Task: estimate the PET-OMat-S (machine-learned potential) result for ZrRuP (zirconium ruthenium phosphide) (space group #62).
Answer: atomic volume 15.4 Å³/atom

Task: estimate the PBEsol result for In₃GaAl₄P₆As₂ (space group #8).
Answer: electron effective mass m* 0.14 m₀

Task: estimate the PET-OMAD-S (machine-learned potential) result for ordered K₀.₅Na₀.₅H (space group #123).
Answer: bulk modulus K 16 GPa

Q: What does WC give for the (100) surface of eta2-AlCu (space group C2/m) (11.0 Å film)?
A: The DOS within ~0.2 eV of E_F is 0.333 states/eV per atom.